Computed values

1. β-Si3N4(0001) with 6.0 OH and 6.0 NH per nm², etch step (*N)2(*NH)Si(OH) + HF(g) + NH3(g) → (*N)(*NH)SiF(OH) + *NH + NH3(g) (HF breaking the Si-N back bond (to *N), with NH3 as the proton's relay), 1.50 nm² cell: HSE06-D3(BJ)//r2SCAN+rVV10 with a ωB97M-V cluster correction (remark: not checked against measurements; a proton is already shared or passed in the adsorbed state; the surface is metastable, as it has a lower form) energy change on co-adsorbing the two unreacted molecules (negative means bound) -1.34 eV
2. GaN(0001) with 3 Cl per 4 outermost Ga atoms, etch step *GaCl2 + *N + HF(g) + H2O(g) → *GaCl2-F + *N-H + H2O(g), where F is shared with Ga (HF splitting its H-F bond over GaCl2 and N, with H2O as the proton's relay), surface area of 1.05 nm² per cell: r2SCAN+rVV10 (remark: not checked against measurements; other bonds change too; the polar slab has an unscreened field) total co-adsorption energy of the two molecules in the initial state, negative for binding -1.72 eV
3. adsorbate-free α-quartz SiO2(0001) terminated by siloxane bridges, etch step (*O)2SiF2 + HF(g) + H2O(g) → (*O)SiF3 + *OH + H2O(g) (HF breaking the Si-O back bond, with H2O as the proton's relay; once the site has reacted with 2 HF), simulation cell of 1.44 nm²: HSE06-D3(BJ)//r2SCAN+rVV10 (remark: not checked against measurements) energy change on co-adsorbing the two unreacted molecules (negative means bound) -0.79 eV, overall reaction energy (isolated reactants to isolated products) -0.24 eV, net energy change from separated reactants to separated products at the best site located -0.50 eV, reaction energy ΔEr (free reactants to adsorbed products, desorption excluded) -0.84 eV
4. bixbyite Y2O3(111) with a fluorinated surface holding 9.3 F per nm², etch step *YF2 + *O + HF(g) + H2O(g) → *YF2-F + *O-H + H2O(g) (HF splitting its H-F bond over YF2 and O, with H2O as the proton's relay), initial Y coordination: O at 2.20, O at 2.22, O at 2.28, O at 2.33, F at 2.29, F at 2.38 Å, lateral cell area 1.94 nm²: rev-vdW-DF2//r2SCAN+rVV10 (remark: not checked against measurements; the surface has many forms, and lower ones may exist) energy change on co-adsorbing the two unreacted molecules (negative means bound) -1.15 eV, overall reaction energy (isolated reactants to isolated products) -1.43 eV, reaction energy ΔEr (free reactants to adsorbed products, desorption excluded) -1.99 eV, energy required to desorb the volatile reaction product 0.56 eV
5. amorphous Si2N2O with 1.7 NH2, 3.4 OH and 3.4 NH per nm², etch step (*N)(*O)2Si(NH2) + HF(g) + NH3(g) → (*O)2SiF(NH2) + *NH + NH3(g) (HF breaking the Si-N back bond, with NH3 as the proton's relay), at the Si that starts bonded to O at 1.63, O at 1.64, N at 1.71 and N at 1.72 Å, whose 1.72 Å bond breaks, 1.18 nm² cell: HSE06-D3(BJ)//r2SCAN+rVV10 (remark: not checked against measurements; a proton is already shared or passed in the adsorbed state; one patch of a glass that a learned potential made; one site of one small amorphous model; other bonds change too; the surface is metastable, as it has a lower form) energy change on co-adsorbing the two unreacted molecules (negative means bound) -1.60 eV
6. 4H-SiC(000-1), with one H on each top C atom, etch step (*Si)3CH + HF(g) + HF(g) → (*Si)3CF + HF(g) + H2(g) (HF replacing H, with a second HF as the proton's relay), 0.98 nm² cell: r2SCAN+rVV10 (remark: not checked against measurements; on the hexagonally stacked one of this polytype's two terraces) energy change on co-adsorbing the two unreacted molecules (negative means bound) -0.59 eV, overall reaction energy (isolated reactants to isolated products) 1.38 eV
7. OH-covered amorphous HfO2 (6.7 nm⁻²), etch step *Hf + *OH + HF(g) + HF(g) → *Hf-F + HF(g) + H2O(g) (HF turning OH into H2O, with a second HF as the proton's relay), surface area of 1.19 nm² per cell: rev-vdW-DF2//r2SCAN+rVV10 (remark: not checked against measurements; one patch of a glass that a learned potential made) total co-adsorption energy of the two molecules in the initial state, negative for binding -1.41 eV, overall reaction energy, separated reactants to separated products 0.39 eV, minimum ΔE_rxn over the sites sampled (separated reactants → separated products) -0.72 eV, energy of the adsorbed products relative to the separated reactants, before desorption -1.41 eV
8. Si(111) with a single bromine atom chemisorbed on each first-layer silicon atom, etch step (*Si)3SiBr + H2O(g) + H2O(g) → (*Si)3Si(OH) + HBr(g) + H2O(g) (H2O replacing Br, with a second H2O as the proton's relay), simulation cell of 1.15 nm²: HSE06-D3(BJ)//r2SCAN+rVV10 (remark: not checked against measurements) energy change on co-adsorbing the two unreacted molecules (negative means bound) -0.48 eV, overall reaction energy (isolated reactants to isolated products) 0.27 eV, reaction energy ΔEr (free reactants to adsorbed products, desorption excluded) -0.51 eV, total desorption energy of the two gaseous products 0.77 eV